Computed values

Crystal	Space group	Case	Functional	Remark	Result	expt.
L12 PtNi3	Pm-3m	Ga substituting for Pt, 1 in 8	r²SCAN	-	substitutional energy -0.60 eV	-
monoclinic yttrium scandium indium nitride Y$_{3}$Sc$_{2}$InN$_{6}$	C2/m, no. 12	(100)-oriented surface, 5.0 Å film	r²SCAN	-	work function 2.98 eV	-
rhombohedral hafnium gallium nitride Hf$_{2}$GaN	R$\bar{3}$m, no. 166	substitutional Ta impurity at the Hf site (Ta$_{\mathrm{Hf}}$), 1 in 14	PBEsol	-	density of states within about 0.4 eV of the Fermi energy 0.345 states/eV per atom	-
(100) SrPdCuGe2 surface	I-4m2	film thickness 6.5 Å	HSE12	-	density of states within about 0.2 eV of the Fermi energy 0.409 states/eV per atom	-
CsCl-type LuCd	Pm$\bar{3}$m, no. 221	(110)-oriented surface, 7.7 Å film	rev-vdW-DF2	-	density of states within about 0.2 eV of the Fermi energy 0.968 states/eV per atom	-
chalcopyrite ZnSiP2	I-42d	Br substituting for P, 1 in 16	SCAN	-	calculated largest E$_{g}$ near the Fermi energy 0.865 eV; calculated E$_{LUMO}$ − E$_{HOMO}$ 0.308 eV	undoped ZnSiP2 (chalcopyrite, I-42d): band gap = 2.07 eV (pseudodirect)
Ga4TeSeS2	No. 6	2D slab, 1 monolayer	HSE06+D3	-	average nearest-neighbor distance 2.393 Å; thickness t measured between outermost atomic centres 5.038 Å; length of lattice vector a 3.757 Å; lattice constant b 6.468 Å	-
monoclinic silver(I) carbonate	P2$_{1}$/m, no. 11	substitutional Ir impurity at the Ag site (Ir$_{\mathrm{Ag}}$), 6.25% Ir	HLE17	-	calculated largest E$_{g}$ near the Fermi energy 0.498 eV; calculated E$_{LUMO}$ − E$_{HOMO}$ 0.498 eV	undoped Ag2CO3 (monoclinic, P21/m): band gap = 2.5 eV
monoclinic ordered Hf$_{0.5}$Ti$_{0.5}$O$_{2}$	P2/c, no. 13	-	r²SCAN	doubtful: the cells may differ in a second way, such as a distortion that only some of them made, so their differences needn't come from the stated change	mean Hf–neighbor distance (8 nearest neighbors) 2.323 Å	-
triclinic Te$_{2}$O$_{3}$F$_{2}$	P$\bar{1}$, no. 2	2D sheet, 1 layer	r2SCAN+D3(BJ)	-	electron affinity χ 3.52 eV	-
hexagonal intermetallic ScCu$_{3}$Ga$_{2}$	P6$_{3}$/mmc, no. 194	(10$\bar{1}$0)-oriented surface, 3.6 Å film	PBEsol	-	γ$_{surf}$ 1.57 J/m²	-
zinc blende aluminium phosphide	F$\bar{4}$3m, no. 216	substitutional Br impurity at the P site (Br$_{\mathrm{P}}$), 12.5% Br	HSE06	-	calculated largest E$_{g}$ near the Fermi energy 1.271 eV; calculated E$_{LUMO}$ − E$_{HOMO}$ 1.271 eV	undoped AlP (F-43m): band gap = 2.45 eV (300 K, indirect)
cubic CsYbBr$_{3}$	Pm$\bar{3}$m, no. 221	substitutional I impurity at the Br site (I$_{\mathrm{Br}}$), 1 in 24	HSE06	doubtful	length of lattice vector a 5.810 Å; average distance from the dopant site to its 2 nearest neighbors 3.039 Å	-
CaNi2In2	P-1	-	HISS	doubtful: it relaxed to a cell whose proportions differ from the given one's by over 8%	density of states within about 0.4 eV of the Fermi energy 0.360 states/eV per atom	-
Ba4Mg3Zn	P4/mmm	-	r2SCAN+SOC	-	density of states within about 0.4 eV of the Fermi energy 0.897 states/eV per atom	-
orthorhombic MgLaNO	Pca2$_{1}$, no. 29	-	r²SCAN	-	volume per atom 15.7 Å³/atom	-